Computed values

diamond cubic Si, defect pair of an Au substitutional and the C interstitial, charge 0, spin 3/2, about Cs symmetry, nucleus: Si with 3 Si at 2.38 to 2.39 Å and 1 Au at 2.53 Å, 5.66 Å from the atom with the most spin
functional: DD-PBE0 on HSE06 geometries
remark: a state with opposed spins is lower; the ground state is unsure; rough, as it's sensitive to the k-mesh; the isotropic part lacks core polarization
isotropic HFCC of ²⁹Si: -11.0 MHz
²⁹Si anisotropic HFCC A_aniso (A∥ = A_iso + 2A_aniso): -2.17 MHz